calcium metatantalate (CaTa2O6) (Pnma) by BLYP -> total (electronic + ionic) dielectric constant 52.0 [observed: CaTa2O6 (phase not stated): static permittivity = 21.2 (ceramic, sintered at 1600 C)]